First-principles data

| crystal | space group | functional | E$_f$ [eV per atom] |
|---|---|---|---|
| FeCuB$_2$ | Imm2, orthorhombic | DFT-PBEsol | 0.16 |